Computed values

According to binary-encounter-Bethe (BEB) theory on Hartree-Fock orbitals with an ωB97M-V threshold, gaseous InMe2(NEt2) (name: (diethylamido)dimethylindium) (remark: not checked against measurements) has a total electron-impact ionization cross section at the peak of 23.4 Å² and an electron energy at the ionization cross section maximum of 75 eV. At the HSE06 level, V_O defect in the interface region of Al2O3 on Al0.25Ga0.75N(0001) (0.8 Å into the amorphous Al2O3 from interface 1, the Ga face, (0001), of Al0.25Ga0.75N against Al2O3, at a site bonded to 2 Al + 1 Ga, Fermi level at the VBM of Al0.25Ga0.75N, against O2 molecules) (remark: one site in one model; not checked against measurements) shows a defect formation energy E_f for q = +1 of 2.94 eV and a defect formation energy E_f for q = 0 of 5.26 eV. According to ωB97M-V//ωB97X-D3(BJ), the gas-phase dissociation IrH(CO)2⁺ → IrH(CO)⁺ + CO (remark: not checked against measurements) has an E_diss at 0 K of 2.17 eV. At the HSE06 level, the O-site Cl dopant in a-InGaZnO4 (270 K/ps quench) (at an O site originally bonded to Ga at 1.82 Å, In at 2.14 Å, In at 2.32 Å, Fermi level at the conduction band minimum, against ½Cl2 and ½O2) (remark: a learned potential made the glass; not checked against measurements; one site in one model; includes a lasting rearrangement of the glass) shows an E^f (q = +1) of 1.49 eV and an E^f (q = -1) of 2.42 eV. According to r²SCAN, wurtzite AlN co-doped with Ca (8.33% of cation sites) and V (4.17% of cation sites) (stress-free, one quasi-random Al42Ca4V2N48 cell, single domain) (remark: the same calculation in r2SCAN+rVV10 missed its lab check) has a d33 of 7.1 pm/V, a d31 of -2.8 pm/V, a d15 of -2.8 pm/V and a d33,f piezo coefficient of a clamped thin film (c-axis direction) of 4.97 pm/V. At the rev-vdW-DF2 level, CH3CHCHCH2 on Rh(211) shows an adsorbate net charge from Bader charge analysis of -0.06 e, an adsorption-induced work function change at a coverage of one adsorbate per 1.07 nm² of -0.68 eV and a harmonic ν_max of the adsorbate of 3055 cm-1. At the r²SCAN+rVV10 level, a •C≡Si_3 centre near the polar-face 4H-SiC/SiO2 interface (0.8 Å into the 4H-SiC from interface 2, the C face, (000-1), of 4H-SiC against SiO2, total charge 0, reaction: C-H + H2O → C-OH + H2) (remark: one path at one site in one model; the reactants have a lower arrangement; not checked against measurements) shows an E_rel of the initial state (ref. charge-neutral passivated site alone and free H2O) of -0.29 eV. At the r²SCAN ΔSCF on r²SCAN+rVV10 geometries level, a surface Al atom (bonded to 6 Ru and 3 Al, and to F of the adsorbate; level with the adsorbate-free surface's top heavy atom) beside reacted MoF6 (split into F5Mo (on Al and Ru) and F (on Al and Ru)) on clean (110)-oriented RuAl surface (coverage 1.00 per nm²) (remark: its lab check passed, but had no case like this; other products may be lower) shows a XPS chemical shift of Al 2p3/2 from the substrate component of 0.66 eV, an initial-state contribution to the substrate-referenced aluminum 2p3/2 binding-energy shift of 0.62 eV and an Al 2p3/2 XPS shift due to final-state effects, measured from the substrate's own peak of 0.04 eV. According to HSE06, the (-211) twin boundary in m-HfO2 (remark: from thin grains and few k-points, so it can be tenths of an eV off; the two grains' band edges are offset, which narrows the gap) has a calculated band gap Eg of 5.52 eV, an E_HOMO − E_VBM,bulk of 0.15 eV and an energy of the lowest empty state relative to the bulk conduction-band edge of 0.15 eV. According to HSE06, Ge2Li7 (space group Cmmm) (r2SCAN structure, axes c < a < b) has an areal ballistic conductance for transport normal to the (111) plane of 0.199 ×10¹⁵ S/m². At the PBEsol + Landauer transport level, Zn at the (11-22)[1-100] symmetric tilt grain boundary in hcp Ru (substituting for Ru, 4.23 solute atoms per nm²) (remark: the same calculation in r2SCAN missed its lab check on pure metals' clean boundaries; may not be converged) shows an additional specific resistance due to the solute of 0.235 fΩ m², a resistance–area product (RA) of 0.628 fΩ m², a mean probability of electron backscattering at the interface of 51.2 % and a specific Landauer conductance (per unit area) of 0.8150 ×10¹⁵ S/m². At the PBEsol level, anatase TiO2 with 1 Ti replaced by Hf in a supercell of 8 formula units (stress-free, space group P-42m, the ideal anatase cell's axes a ≤ b, single domain at 0 K and fixed strain) (remark: the same calculation in r2SCAN+rVV10 missed its lab check) shows a directionally averaged static relative permittivity εr of 65.8, a static dielectric constant along a of 85.3, a static permittivity in the b direction of 85.3 and a static dielectric constant along c of 26.6. At the HSE06 on r²SCAN+rVV10 geometries level, an O-site vacancy at the (100)-plane 180° domain wall in Pca2₁ orthorhombic Hf0.5Zr0.5O2 (with the tetragonal pattern reversed and the polar layers in register, cations ordered in planes that alternate along c, charge +2, defect at (0.25, 0.75, 0.25) of the non-polar parent's cell, 3-fold O site, one defect per 51 Å² of wall, wall moving with oxygen crossing the cation plane) (remark: not checked against measurements) shows a DW migration barrier, defect-free, same wall area of 0.106 eV. At the rev-vdW-DF2 level, the reaction Si2H6* → 2 SiH3* on Si-terminated C54-TiSi2(111) precovered with 3.7 N(CH3)2 per nm² (1.36 nm² cell) (remark: the layer rearranges into a higher form than its reference, and a lower one may exist) shows a transition-state Si–Si bond length for the bond being broken of 3.05 Å, a modulus of the imaginary harmonic frequency of the transition structure on a rigid slab of 358 cm-1, a q_Bader(ads) at the TS of -0.40 e and a ΔE_ZPE‡ for the forward reaction of -0.04 eV. At the LAK on r²SCAN geometries level, monoclinic β-Ga2O3 (C2/m) with 5.56% of the O atoms replaced by Cl (3.2×10²¹ cm⁻³) (periodic array of neutral dopants, site beside 3 Ga (1 of them tetrahedral), at the undoped r2SCAN lattice, no spin-orbit coupling) (remark: the same calculation in HSE06 missed its lab check) shows a height of the Fermi level above the valence band top of 5.034 eV, an optical band gap widening of 1.801 eV, an electron Drude effective mass of 0.627 m₀ and an unscreened plasma frequency of 2.64 eV. According to r²SCAN, an In atom (bonded to 6 O; 3.39 Å from the defect) at interstitial H (charge -1; as H on metal; nearest metals In at 1.8 Å, In at 2.3 Å, In at 2.5 Å, In at 2.5 Å and In at 3.2 Å) in amorphous In2O3 (remark: not checked against measurements; a learned potential made the glass; usually not the lowest form at this charge; without the cell's charged background, about 0.2 eV higher per unit of positive charge; with the core hole its sign may differ) has an initial-state contribution to the In 1s binding energy shift from the average over In atoms in the defect-free film of 0.41 eV and a change in the atom's initial-state In 1s binding energy on introducing the defect of 0.09 eV. According to BEEF-vdW on rescaled rev-vdW-DF2 geometries, a subsurface H interstitial in NiAl(110) (Al/Ni termination) (the most weakly bound atom of an adsorbed layer of 10.0 H atoms/nm² (7 per cell), with the others left on the surface, most stable site up to 2.15 Å deep) (remark: the same calculation in rev-vdW-DF2 missed its lab check on pure metals) has an energy referenced to hydrogen adsorbed on the surface of 0.69 eV. According to HISS, an N dangling bond (backed by two Si and one Ga) near the interface of Si3N4 on the polar faces of GaN (1.3 Å into the amorphous Si3N4 from interface 1, the Ga face, (0001), of GaN against Si3N4, total charge 0, reaction: N• + H2 → N-H + H) (remark: one path at one site in one model; the start was held apart, and is no minimum; the H2 is bound to the site; the released atom ends up bonded, not free; a doubtful saddle; no saddle lies above both ends; not checked against measurements) has an energy barrier from the initial state to the transition state of 0.00 eV. At the RPBE level, an Ag monomer on Ag(100) (remark: the same calculation in r2SCAN+rVV10 missed its lab check on barriers) shows a minimum activation energy for surface diffusion by hopping of 0.398 eV and an Ea for exchange with a surface atom of 0.532 eV. At the PW6B95-D3(BJ)//ωB97X-D3(BJ) level, the gas-phase abstraction reaction of O atoms with SiHCl3 to give SiCl3 and OH (remark: the same calculation in ωB97M-V missed its lab check on activation energies) shows an enthalpy of activation at 298 K (triplet pathway, from separated reactants) of -5.7 kJ mol⁻¹. At the ωB97X-D3(BJ) level, gaseous AsO2Br⁺ (doublet, cation of: bromodioxoarsenic) shows a length of the shortest bond between central As and ligand O of 1.576 Å, a longest As–O distance from the central atom to a ligand of 1.721 Å, an As–Br interatomic distance of 2.180 Å, a Br-As-O bond angle (min.) of 105 °, a ∠(Br–As–O)_max of 132 ° and an O-As-O bond angle of 123 °. At the transition-state theory on ωB97M-V//r²SCAN+rVV10 level, the reaction [C4H9S]* + HfCl4 → Cl* + [C4H9S]HfCl3* at a full inhibitor layer of butanethiol (bound by BuSH + OH* → C4H9S* + H2O; 3.1 per nm²), less one molecule per cell, on a-Ta2O5 with a surface OH coverage of 4.7 per nm² (1.27 nm² cell, gas at 10 Pa) (remark: not checked against measurements; an unconfirmed saddle; one patch of a glass that a learned potential made; the slab has a lower form; with estimated vibrations) shows a log10 of the rate constant from the adsorbed state in s⁻¹ at 250 °C of 5.2. According to ωB97M-V/SMD//B3LYP-D4, the aqueous cleavage of the Si-N bond of Si(OH)3-NHBH2 (a cluster model of SiBN) by HF2⁻ (3 further explicit waters, etchant at 1 mol/L, associative path) (remark: this method missed its lab check; in ωB97M-V/SMD it lies below a neighboring minimum, so is no barrier from that side) has a Gibbs free energy of the second transition state (H transfer) relative to the separated reactants at 25 °C of 61.7 kJ mol⁻¹. According to r²SCAN+rVV10, the reaction N-H* + Hf(OtBu)4 → N-Hf(OtBu)3* + tBuOH (Hf(OtBu)4 = tetrakis(tert-butoxo)hafnium) on amorphous Si3N4 with 4.3 NH2 and 4.3 NH per nm² (2.33 nm² cell) (remark: this method missed its lab check on barriers; its edge-sharing tetrahedra may be unusually reactive; one patch of a glass that a learned potential made; the slab has a lower form) has an activation energy from the adsorbed state of 0.52 eV and a TS energy relative to separated reactants of -0.98 eV. At the scalar-relativistic r²SCAN level, an isolated pair of neutral P and Ar atoms (lowest electronic state found, head-on collision, by centre-of-mass energy) (remark: not checked against measurements) shows a distance of closest approach at 1000 eV of 0.4337 Å and a distance of closest approach at 3000 eV of 0.2696 Å. According to LAK + Landauer transport, Cu solute at the Σ5 (310)[001] STGB in bcc Mo (substituting for Mo, 1.27 solute atoms per nm²) (remark: the same calculation in r2SCAN missed its lab check on pure metals' clean boundaries; may not be converged) has an additional specific resistance due to the solute of 0.143 fΩ m², a resistance–area product (RA) of 0.846 fΩ m², a mean probability of electron backscattering at the interface of 50.0 % and a specific Landauer conductance (per unit area) of 0.5910 ×10¹⁵ S/m². At the a collision-limit estimate on PBE0-D3(BJ) level, the gas-phase reaction AgCl(N2) → AgCl + N2 (remark: not checked against measurements) shows a maximum possible log10 k∞ at 200 °C, k∞ in s⁻¹ of 11.0, a maximum possible log10 k∞ at 300 °C, k∞ in s⁻¹ of 12.0 and a maximum possible log10 k∞ at 400 °C, k∞ in s⁻¹ of 12.7. At the DD-PBE0 level, the molecular O2 interstitial defect in amorphous InZnO (In/Zn = 1/5) (remark: a learned potential made the glass; not checked against measurements, and a related check on crystals missed; the sites that gave a value needn't be typical) shows a standard deviation over sites beside voids of the effective correlation energy U of 0.76 eV. According to scalar-relativistic MP2, an isolated Fe⁰–Se⁰ atom pair (lowest electronic state found, head-on collision, by centre-of-mass energy) (remark: not checked against measurements; less sure, as one determinant describes the pair poorly) has a distance of closest approach at 100 eV of 0.998 Å. At the HSE06 ΔSCF on r²SCAN+rVV10 geometries level, a surface O atom (bonded to H and 2 Al, and to Hf of the adsorbate; donating 2 H bonds to O; level with the adsorbate-free surface's top heavy atom; O-Al 1.86 to 2.09 Å, O-adsorbate Hf 2.25 Å) beside the adsorbed product of the step O-H* + HfI4 → O-HfI3* + HI on hydroxylated α-Al2O3 (0001) facet with bridge-bonded OH at a surface concentration of 15.3/nm² (coverage 0.73 per nm²) (remark: its lab check passed, but had no case like this; the product may have lower forms) shows an O 1s binding energy (referenced to the vacuum level of the adsorbate-free surface, calibrated to one measured line) of 535.90 eV and a XPS chemical shift of O 1s from the substrate component of 1.74 eV. According to ωB97M-V without VV10//ωB97X-D3(BJ), gaseous InMe3(NMe3) (name: trimethyl(trimethylamine)indium) (remark: not checked against measurements) has a static isotropic electronic polarizability α_iso of 18.7 Å3. According to ωB97M-V/SMD//B3LYP-D4, the aqueous HO2⁻ etch step that breaks the In-O bond of the In2O3 model cluster In(OH)2(H2O)-OIn(OH)2(H2O) but not the etchant's O-O bond (3 further explicit waters, etchant at 1 mol/L, a path on which the metal first binds the new group) (remark: this method missed its lab check; the change with temperature is unreliable; the metal has fewer neighbors than in many solids, so may react far more easily than its film; the metal may hold too few waters; ωB97M-V's barriers on metals are below measured ones; forms with a further bridge, which can be much lower, were left out) has a Gibbs energy of activation at 80 °C taken as the largest increase from the reactants or any preceding minimum of 40.9 kJ mol⁻¹ and a log10 of the pseudo-first-order Eyring rate constant per bond in s⁻¹ at 80 °C and 1 mol/L etchant of 6.8.